Computed values

crystal, system, theory, remark, core-level Co 2p3/2 binding-energy shift (relative to the substrate's own line) [eV]
adsorbate-free (111) surface of CoSi₂ with Si/Co/Si as its top three atomic layers, "surface Co atom (bonded to 7 Si, and to I of the adsorbate; 0.5 Å below the adsorbate-free surface's top heavy atom) beside reacted HfI4 (split into HfI3 (on Co and Si) and I (on Co and Si)), adsorption density 0.91 nm⁻²", PBEsol ΔSCF on r2SCAN+rVV10 geometries, "its lab check passed, but had no case like this; other products may be lower", -0.22